First-principles data

* RbLiSO (P3m1, no. 156): PBE volume 23.5 Å³/atom
* rutile-type ruthenium dioxide: r2SCAN elastic constant C33 581.4 GPa, elastic constant C44 122.4 GPa, Poisson's ratio (Hill average) 0.335
* GaAg (Pm$\bar{3}$m, no. 221): LDA formation energy 0.04 eV/atom
* Pb$_{2}$TiRuO$_{6}$ (Pmm2, no. 25), +0.8% biaxial strain in the (001) plane: HSE06 magnetic moment 0.20 μB/atom